Al3 Co3 Ti2 [P4mm, no. 99], Pb substitutional on Al (12-fold site), 1 in every 12 substituted | DFT (LDA) | electronic density of states near the Fermi level (within about 0.4 eV): 0.672 states/eV per atom
Cu1 Ni1 Zr4 [P4/mcc, no. 124], neutral antisite Cu on the Zr sublattice, supercell of 24 atoms | BEEF-vdW | electronic density of states near the Fermi level (within about 0.4 eV): 1.151 states/eV per atom